First-principles data

C1 N4 Ti2 V3 [P-6m2] / DFT-PBEsol / DOS near E_F (about ±0.2 eV) 0.506 states/eV per atom / spin polarisation in the vicinity of the Fermi level 12.43 % / shear modulus (VRH average) 164.8 GPa / Young's modulus E in the Hill approximation 419.2 GPa / C11 550.0 GPa / C12 191.2 GPa
Se2 V1 [R3m], at 4 GPa / DFT (LDA) / DOS near E_F (about ±0.2 eV) 0.996 states/eV per atom / mean Fermi velocity ⟨v_F⟩ 2.093 10⁵ m/s / spin polarisation in the vicinity of the Fermi level -6.20 % / largest on-site spin moment 0.178 μB
In3AlSe6 [R3], +1.5% biaxial strain in the (0001) plane / r2SCAN-L / DOS near E_F (about ±0.2 eV) 0.118 states/eV per atom
Ge1 Ir1 Ta1 [P-62m] / DFT (LDA) / DOS near E_F (about ±0.2 eV) 0.798 states/eV per atom
ScRhPt2 [P4/mmm], -2% uniaxial strain along [100] / DFT-r2SCAN / DOS near E_F (about ±0.2 eV) 0.795 states/eV per atom / mean Fermi velocity ⟨v_F⟩ 4.506 10⁵ m/s / total energy per atom referenced to zero strain 4.096 meV atom⁻¹ / tension-positive uniaxial stress -4.152 GPa
Ge2 Ir3 Ni3 Si1 [P-62m] / DFT-r2SCAN / DOS near E_F (about ±0.2 eV) 0.537 states/eV per atom
MoNbS2Se2 [P-6m2], on the lattice of MoVS2Se2 / r2SCAN+D3(BJ) / DOS near E_F (about ±0.2 eV) 0.517 states/eV per atom
Cu2 Sn1 Y1 [Fm-3m] / vdW-DF2 / DOS near E_F (about ±0.2 eV) 0.354 states/eV per atom / mean Fermi velocity ⟨v_F⟩ 8.180 10⁵ m/s
Ir1 Ru2 V3 [C2/m] / rVV10 / DOS near E_F (about ±0.2 eV) 1.415 states/eV per atom
Fe1 Hf1 In1 Ir1 [F-43m] / TM / DOS near E_F (about ±0.2 eV) 0.185 states/eV per atom / mean Fermi velocity ⟨v_F⟩ 2.231 10⁵ m/s
VPt3 [Pm-3m], +3% uniaxial strain along [001] / r2SCAN+rVV10 / DOS near E_F (about ±0.2 eV) 0.957 states/eV per atom / mean Fermi velocity ⟨v_F⟩ 2.877 10⁵ m/s / spin polarisation in the vicinity of the Fermi level 62.40 % / largest on-site spin moment 1.687 μB / total energy per atom referenced to zero strain 9.783 meV atom⁻¹ / tension-positive uniaxial stress 7.112 GPa [observed: unstrained VPt3 (phase not stated): ordered moment = 1 μB (for V, 1.7 K, atomically ordered)]
Ag4 In1 Sn1 [C2/m] / DFT-PBEsol / DOS near E_F (about ±0.2 eV) 0.288 states/eV per atom